Computed values

Nb2Pd9In [P4/mmm]; BLYP; N(E) within ~0.4 eV of E_F 0.827 states/eV per atom
CuAuSi [F-43m]; DFT-PBEsol (remark: doubtful); N(E) within ~0.4 eV of E_F 0.388 states/eV per atom
Ti4Zr3As4 [Immm], neutral Ti on the As site (9-fold site), supercell of 33 atoms; DFT-r2SCAN; N(E) within ~0.4 eV of E_F 0.673 states/eV per atom
Ag3PdBa2Sb4 [P-4m2], Cd dopant on an Ag site (4-fold site), 1-in-12 replacement; r2SCAN+SOC; N(E) within ~0.4 eV of E_F 0.394 states/eV per atom
CaPtAs [P-6m2], Sr substituting for Ca, 25% Sr; WC; N(E) within ~0.4 eV of E_F 0.472 states/eV per atom
GaNiScLu [I4/mmm]; DFT-r2SCAN; N(E) within ~0.4 eV of E_F 0.550 states/eV per atom; excess enthalpy over a mechanical mixture of P4/mmm Sc2NiGa and P4/mmm Lu2NiGa 11.72 meV atom⁻¹
Cr2Pd3Pt5 [Pm]; mBEEF (remark: not the ground state); N(E) within ~0.4 eV of E_F 1.111 states/eV per atom; spin polarisation near the Fermi level 33.14 %; maximum spin magnetic moment on a single atom 3.280 Bohr magnetons
ZnNbF6 [R-3], neutral F interstitial, 32-atom cell; DFT-PBEsol (remark: doubtful: the average over energy may be far from the value at the Fermi level itself, and can even change the other way); N(E) within ~0.4 eV of E_F 0.866 states/eV per atom
Ru5Ni3 [P-6m2]; vdW-DF-cx; N(E) within ~0.4 eV of E_F 1.234 states/eV per atom
Pd2Pt2La3Ge4 [Immm], neutral Pt on the Ge site (3-fold site), supercell of 33 atoms; DFT-PBEsol; N(E) within ~0.4 eV of E_F 0.665 states/eV per atom
TiMoNi4Si9 [Cm], Cu substituting for Ni (site 4 of 4), 1 in 12; r2SCAN+rVV10; N(E) within ~0.4 eV of E_F 0.377 states/eV per atom
AgBa4Ge [C2/c]; DFT-r2SCAN; N(E) within ~0.4 eV of E_F 0.870 states/eV per atom
In2Ir [Fm-3m]; DFT-r2SCAN; N(E) within ~0.4 eV of E_F 0.460 states/eV per atom; Hill shear modulus 35.99 GPa; Young's modulus (Voigt–Reuss–Hill average) 98.13 GPa; single-crystal elastic constant C11 166.1 GPa; single-crystal elastic constant C12 96.52 GPa; single-crystal elastic constant C44 36.82 GPa
VHf3S8 [P2/m], neutral S vacancy (site 2 of 4), supercell of 24 atoms; rVV10; N(E) within ~0.4 eV of E_F 0.478 states/eV per atom; spin polarisation near the Fermi level 50.37 %; cell spin magnetic moment 3.55 Bohr magnetons; maximum spin magnetic moment on a single atom 1.230 Bohr magnetons
In7Y [Fm-3m]; AM05; N(E) within ~0.4 eV of E_F 0.476 states/eV per atom
Y5Ge3 [P63/mcm]; DFT (LDA); N(E) within ~0.4 eV of E_F 0.671 states/eV per atom
Ag5Pd7 [Pmm2]; DFT (LDA); N(E) within ~0.4 eV of E_F 0.868 states/eV per atom
Ni8Ge [I4/mmm], neutral Ni vacancy (next to 2 Ge and 10 Ni), 27-atom cell; DFT-PBEsol; N(E) within ~0.4 eV of E_F 1.482 states/eV per atom; maximum spin magnetic moment on a single atom 0.392 Bohr magnetons
SnInAg [P2/m], neutral In on the Sn site, supercell of 24 atoms; DFT-PBEsol; N(E) within ~0.4 eV of E_F 0.363 states/eV per atom
La2Sb [Pnma]; DFT-PBEsol (remark: doubtful: it relaxed to a cell whose proportions differ from the given one's by over 8%); N(E) within ~0.4 eV of E_F 1.117 states/eV per atom
Ga3N2P [P3m1]; DFT-HSE06; N(E) within ~0.4 eV of E_F 0.041 states/eV per atom
Al2GaN2As [P3m1], Hg dopant on an Al site (site 3 of 4), 1-in-16 replacement; DFT-PBEsol; N(E) within ~0.4 eV of E_F 0.100 states/eV per atom
FeCo2 [P4/mmm], neutral Co vacancy (next to 4 Co and 4 Fe), 24-atom cell; BEEF-vdW; N(E) within ~0.4 eV of E_F 0.952 states/eV per atom; spin polarisation near the Fermi level -70.76 %; cell spin magnetic moment 47.77 Bohr magnetons; maximum spin magnetic moment on a single atom 2.769 Bohr magnetons
Au4NpLaGe4 [Cmmm]; DFT-HSE06; N(E) within ~0.4 eV of E_F 0.249 states/eV per atom
Cu3Ag4 [R-3m], neutral Cu vacancy (next to 3 Ag and 9 Cu), supercell of 28 atoms; DFT-PBEsol; N(E) within ~0.4 eV of E_F 0.283 states/eV per atom
Zn4Cu3Ru [P4/mmm]; r2SCAN+SOC; N(E) within ~0.4 eV of E_F 0.347 states/eV per atom
Bi3Mg4 [I-43d], neutral C interstitial, supercell of 28 atoms; r2SCAN+SOC; N(E) within ~0.4 eV of E_F 0.243 states/eV per atom
NbVO4 [I-4m2], Sn dopant on a Nb site, dopant: Sn, 11.1%; DFT (LDA); N(E) within ~0.4 eV of E_F 0.518 states/eV per atom; spin polarisation near the Fermi level 88.38 %; cell spin magnetic moment 16.06 Bohr magnetons; maximum spin magnetic moment on a single atom 1.653 Bohr magnetons
Sn6Pt5Mg4 [Cm]; DFT-PBEsol; N(E) within ~0.4 eV of E_F 0.401 states/eV per atom
GaRh3Y2Ge4 [P-4m2], neutral Rh vacancy (4-fold site), supercell of 30 atoms; HISS; N(E) within ~0.4 eV of E_F 0.332 states/eV per atom
ZnLaSi [Cmcm]; DFT-PBEsol; N(E) within ~0.4 eV of E_F 0.619 states/eV per atom; Hill shear modulus 61.54 GPa; Young's modulus (Voigt–Reuss–Hill average) 148.5 GPa; ν (Hill average) 0.206; longitudinal sound speed in the polycrystalline material 5.300 km s⁻¹; v_t (polycrystal) 3.223 km s⁻¹
Bi3Sr5O [Fmmm], neutral Sr on the Bi site (site 1 of 3), supercell of 36 atoms; DFT-PBEsol (remark: doubtful: the average over energy may be far from the value at the Fermi level itself, and can even change the other way); N(E) within ~0.4 eV of E_F 0.283 states/eV per atom